First-principles data

r2SCAN+rVV10 run on an SnS-type monolayer of SnTe, at +1% biaxial strain, uniform polarization reversal at fixed lattice, s is the path length over all atoms (remark: not checked against measurements) finished: polar displacement of the metals along the armchair axis at s = 0.06 Å = 0.24 Å, polar displacement of the metals along the armchair axis at s = 0.15 Å = 0.18 Å, polar displacement of the metals along the armchair axis at s = 0.22 Å = 0.13 Å, polar displacement of the metals along the armchair axis at s = 0.31 Å = 0.05 Å, polar displacement of the metals along the armchair axis at s = 0.37 Å = 0.00 Å